Computed values

[r2SCAN+U] trigonal IrNiO₆Sr(21̄1̄2) slab (P312): specific surface energy = 0.77 J/m²
[r²SCAN] HfTe (I41md), (103) surface: specific surface energy = 1.12 J/m²
[r2SCAN+rVV10] Ca2PbSnPo3Te (Pmmm), (010) surface: specific surface energy = 0.37 J/m²
[r²SCAN] orthorhombic PbPd₉(001) slab (Cmmm): specific surface energy = 1.50 J/m²
[r²SCAN] X1-gadolinium oxyorthosilicate(100) slab: specific surface energy = 0.85 J/m²
[r2SCAN+rVV10] rhombohedral K₃SbSeTe₃(112̄0) slab (R3m): specific surface energy = 0.29 J/m²
[r²SCAN] cubic SnV₃(100) slab (Pm3̄n): specific surface energy = 1.94 J/m²
[r²SCAN] triclinic Rb₃K₄Mg₈Ga₈(NO)F₄₈·H₂O(11̄0) slab (P1) (remark: may be polar): specific surface energy = 0.55 J/m²
[r2SCAN+rVV10] thiospinel CuS₄V₂(310) slab: specific surface energy = 0.82 J/m²
[r²SCAN] tetragonal Al₃Mn₄Si₅(001) slab (P4mm): specific surface energy = 1.62 J/m²
[r²SCAN] rhombohedral CsTe₂Ti(101̄1) slab (R3̄m): specific surface energy = 0.17 J/m²
[DFT-LDA] monoclinic FeNiY₃(001) slab (C2/m), no spin: specific surface energy = 0.81 J/m²
[r2SCAN+rVV10] monoclinic As₂Mg₉Sb₄(201̄) slab (C2/m): specific surface energy = 0.59 J/m²
[r²SCAN] orthorhombic Co₄In₃LiPd₂Zr₂(100) slab (Immm): specific surface energy = 1.62 J/m²
[r²SCAN] Y2PdAs2 (P63/mmc), (10-10) surface: specific surface energy = 1.24 J/m²
[r²SCAN] orthorhombic Co₂SiTi(120) slab (Pnma): specific surface energy = 2.05 J/m²
[r²SCAN] tetragonal AlIn₂MnTi₄(112) slab (P4/mmm): specific surface energy = 1.45 J/m²
[r²SCAN] Sc3ZrIr4BiSb3 (P-43m), (110) surface: specific surface energy = 1.36 J/m²
[r²SCAN] tetragonal Hf₃O₈Pb(210) slab (P4̄2m): specific surface energy = 1.70 J/m²
[r2SCAN+rVV10] orthorhombic BiCl₈Sb(100) slab (Pnma): specific surface energy = 0.10 J/m²
[r²SCAN] monoclinic GaO₈SbTi₂(201̄) slab (P2/c): specific surface energy = 1.33 J/m²
[r²SCAN] orthorhombic LaO₃W(210) slab (Pnma) (remark: perhaps lowered by a distortion): specific surface energy = 1.37 J/m²
[r2SCAN+U] monoclinic Cl₆Cu₂Ni(201̄) slab (C2/m): specific surface energy = 0.13 J/m²
[r2SCAN+rVV10] cubic AsCu₃Te₄(331) slab (P4̄3m): specific surface energy = 0.46 J/m²